According to transition-state theory on rev-vdW-DF2//r2SCAN+rVV10, the reaction [C6H6N]* + HfCp2Cl2 → Cl* + [C6H6N]Hf(C5H5)2Cl (HfCp2Cl2 = dichlorobis(cyclopentadienyl)hafnium) at a full inhibitor layer of aniline (bound by aniline → C6H6N* + ½ H2; 5.4 per nm²) on clean (111) facet of Cu (10 Pa gas pressure, 1.48 nm² cell) (remark: not checked against measurements; a higher saddle may lie on the way; a surface atom is drawn up, over an unknown barrier; an inhibitor lifts off the surface, over an unknown barrier; an unconfirmed saddle; with estimated vibrations) has an activation energy for reaction out of the adsorbed state from the Arrhenius equation at 250 °C of 1.76 eV, a lg(k/s⁻¹) for the reaction starting from the adsorbed state, 250 °C of -4.4, a lg(k$_{rev}$/s⁻¹), T = 250 °C of 2.9 and a log10 of the reactive sticking probability at 250 °C of -19.1.
At the r2SCAN+rVV10 level, Al grown pseudomorphically on Mg(0001) (1 atomic layer) shows a work function Φ of 4.30 eV, a minimum first-layer–substrate Mg distance of 2.98 Å and a magnitude of the topmost atomic layer's Hirshfeld magnetic moment per atom (spin only) of 0.00 Bohr magnetons.
According to LAK on r2SCAN geometries, P-doped SiGe (F-43m, 6.25% of Si sites substituted, 1.5×10²¹ cm⁻³) (ordered-alloy model without spin-orbit coupling, periodic arrangement of neutral dopant atoms, undoped bulk r2SCAN cell dimensions) (remark: not checked against measurements) has a L-valley energy relative to the conduction band minimum in the undoped host of 0.450 eV and a change with doping in the height of the L valley above the conduction band edge of -0.050 eV.
According to r2SCAN-D4//ωB97X-D3(BJ), gaseous CH3CF2 (name: 1,1-difluoroethyl radical) has an adiabatic IE of 7.79 eV.